Calculated properties

| compound | case | theory | remark | result |
|---|---|---|---|---|
| rutile germania | nearest-neighbor Al_Ge–Si_Ge pair, in its lowest form at each charge | HSEsol | its two charges lie on unlike sites or axes; not checked against measurements | ε(0/-1) − E_v 0.30 eV; pressure coefficient of ε(0/-1) − E_V -4 meV/GPa; rate of change with pressure of E_C − E_T for the (0/-1) level 56 meV/GPa |
| m-hafnia | point defect Ni_i, in its lowest form at each charge | r²SCAN | not checked against measurements | ε(+2/+1) − E_v 2.08 eV; pressure coefficient of ε(+2/+1) − E_V 3 meV/GPa; rate of change with pressure of E_C − E_T for the (+2/+1) level 3 meV/GPa |